First-principles data

monoclinic ZrO₂ in P2₁/c, yttrium substitutional on zirconium complexed with hydrogen at an interstitial site (Y_Zr–Hᵢ), charge -1, spin 1/2, about C1 symmetry, nucleus: H with 1 O at 0.98 Å and 1 Zr at 2.35 Å, part of the defect, 2.35 Å from the atom with the most spin | PBEsol on HSE06 geometries (remark: this charge is never the stable one) | ¹H isotropic hyperfine coupling constant: 6.83 MHz | ¹H dipolar hyperfine coupling T (A∥ = a_iso + 2T): 1.85 MHz | net spin within the atom's Voronoi cell: 0.011 electrons
zinc-blende GaAs, tin substitutional on gallium complexed with hydrogen at an interstitial site (Sn_Ga–Hᵢ), charge +1, spin 1/2, about C3v symmetry, nucleus: H with 1 As at 1.56 Å, part of the defect, 4.51 Å from the atom with the most spin | PBEsol on HSE06 geometries (remark: this charge is never the stable one) | ¹H isotropic hyperfine coupling constant: 202 MHz | ¹H dipolar hyperfine coupling T (A∥ = a_iso + 2T): -0.03 MHz | net spin within the atom's Voronoi cell: 0.105 electrons
quartz-type GeO₂, hydrogen at an interstitial site complexed with hydrogen at an interstitial site (Hᵢ–Hᵢ), charge +1, spin 1/2, about C1 symmetry, nucleus: H with 1 O at 0.98 Å, part of the defect, 2.81 Å from the atom with the most spin | DD-PBE0 on HSE06 geometries (remark: this charge is never the stable one) | ¹H isotropic hyperfine coupling constant: 25.2 MHz | ¹H dipolar hyperfine coupling T (A∥ = a_iso + 2T): 6.23 MHz | net spin within the atom's Voronoi cell: 0.018 electrons
sapphire (Al₂O₃), zinc substitutional on aluminum complexed with hydrogen at an interstitial site (Zn_Al–Hᵢ), charge +2, spin 1, about C1 symmetry, nucleus: H with 1 O at 0.99 Å, part of the defect, 2.93 Å from the atom with the most spin | PBEsol on HSE06 geometries | ¹H isotropic hyperfine coupling constant: -0.40 MHz | ¹H dipolar hyperfine coupling T (A∥ = a_iso + 2T): 1.64 MHz | net spin within the atom's Voronoi cell: 0.001 electrons
cubic Y2O3 in Ia-3, Si on Y's site next to interstitial H, charge +1, spin 1/2, on the Y site with 6 O at a mean 2.28 Å, about C1 symmetry, nucleus: H with 1 O at 1.00 Å and 2 Y at 2.64 to 2.71 Å, part of the defect, 2.1 Å from the atom with the most spin | DD-PBE0 on HSE06 geometries (remark: this charge is never the stable one) | ¹H isotropic hyperfine coupling constant: -23.3 MHz | ¹H dipolar hyperfine coupling T (A∥ = a_iso + 2T): 34.2 MHz | net spin within the atom's Voronoi cell: 0.246 electrons
rutile TiO₂, aluminum substitutional on titanium complexed with hydrogen at an interstitial site (Al_Ti–Hᵢ), charge -1, spin 1/2, about C1 symmetry, nucleus: H with 1 O at 0.98 Å, part of the defect, 5.56 Å from the atom with the most spin | PBEsol on HSE06 geometries | ¹H isotropic hyperfine coupling constant: 0.00 MHz | ¹H dipolar hyperfine coupling T (A∥ = a_iso + 2T): 0.27 MHz | net spin within the atom's Voronoi cell: 0.000 electrons
diamond-cubic Ge in Fd3̄m, substitutional carbon complexed with hydrogen at an interstitial site (C_Ge–Hᵢ), at the measured lattice, charge 0, spin 1/2, about C3v symmetry, nucleus: H with 1 C at 1.11 Å, part of the defect, 2.17 Å from the atom with the most spin | r²SCAN on HSE06 geometries | ¹H isotropic hyperfine coupling constant: -25.2 MHz | ¹H dipolar hyperfine coupling T (A∥ = a_iso + 2T): 19.0 MHz | net spin within the atom's Voronoi cell: 0.130 electrons
h-BN, magnesium substitutional on boron complexed with hydrogen at an interstitial site (Mg_B–Hᵢ), at the measured lattice, charge +1, spin 1/2, about C1 symmetry, nucleus: H with 1 N at 1.02 Å and 1 Mg at 2.12 Å, part of the defect, 2.28 Å from the atom with the most spin | HSE06 | ¹H isotropic hyperfine coupling constant: 2.31 MHz | ¹H dipolar hyperfine coupling T (A∥ = a_iso + 2T): 4.46 MHz | net spin within the atom's Voronoi cell: 0.009 electrons | Np↑ − Np↓ in the atom's PAW sphere: -0.001 electrons
low quartz (SiO₂), sulfur substitutional on oxygen complexed with hydrogen at an interstitial site (S_O–Hᵢ), charge 0, spin 1/2, about C1 symmetry, nucleus: H with 1 S at 2.21 Å, 3 O at 2.40 to 2.48 Å and 1 Si at 2.53 Å, part of the defect and with the most spin | r²SCAN on HSE06 geometries (remark: this charge is never the stable one) | ¹H isotropic hyperfine coupling constant: 1294 MHz | ¹H dipolar hyperfine coupling T (A∥ = a_iso + 2T): -3.77 MHz | net spin within the atom's Voronoi cell: 0.709 electrons
hexagonal La₂O₃ in P3̄m1, strontium substitutional on lanthanum complexed with hydrogen at an interstitial site (Sr_La–Hᵢ), charge -1, spin 1/2, about Cs symmetry, nucleus: H with 6 O at 2.46 to 2.53 Å, 5 La at 2.70 to 2.79 Å and 1 Sr at 2.71 Å, part of the defect and with the most spin | HSE06 (remark: this charge is never the stable one) | ¹H isotropic hyperfine coupling constant: 1157 MHz | ¹H dipolar hyperfine coupling T (A∥ = a_iso + 2T): 2.37 MHz | net spin within the atom's Voronoi cell: 0.658 electrons | s-projected spin magnetization within the atom's PAW sphere: 0.310 electrons
HfSiO4 in I41/amd, Si on Hf's site next to interstitial H, charge 0, spin 1/2, about C1 symmetry, nucleus: H with 1 O at 0.98 Å, part of the defect, 2.31 Å from the atom with the most spin | HSE06 (remark: this charge is never the stable one) | ¹H isotropic hyperfine coupling constant: -9.65 MHz | ¹H dipolar hyperfine coupling T (A∥ = a_iso + 2T): 12.7 MHz | net spin within the atom's Voronoi cell: 0.099 electrons | s-projected spin magnetization within the atom's PAW sphere: -0.002 electrons | Np↑ − Np↓ in the atom's PAW sphere: 0.004 electrons
wurtzite AlN in P6₃mc, scandium substitutional on aluminum complexed with hydrogen at an interstitial site (Sc_Al–Hᵢ), charge 0, spin 1/2, about Cs symmetry, nucleus: H with 2 Al at 2.01 Å, 1 Sc at 2.03 Å and 3 N at 2.09 to 2.15 Å, part of the defect and with the most spin | DD-PBE0 on HSE06 geometries (remark: this charge is never the stable one) | ¹H isotropic hyperfine coupling constant: 1086 MHz | ¹H dipolar hyperfine coupling T (A∥ = a_iso + 2T): 2.35 MHz | net spin within the atom's Voronoi cell: 0.523 electrons
HfZrO₄ (hafnium zirconium oxide) in Pc, scandium substitutional on hafnium complexed with hydrogen at an interstitial site (Sc_Hf–Hᵢ), polar orthorhombic phase, Hf and Zr in alternate (001) planes, charge -1, spin 1/2, about C1 symmetry, nucleus: H with 1 O at 1.00 Å, 1 Sc at 2.36 Å and 1 Hf at 2.42 Å, part of the defect, 2.6 Å from the atom with the most spin | PBEsol on HSE06 geometries (remark: this charge is never the stable one) | ¹H isotropic hyperfine coupling constant: 17.3 MHz | ¹H dipolar hyperfine coupling T (A∥ = a_iso + 2T): 13.6 MHz | net spin within the atom's Voronoi cell: 0.171 electrons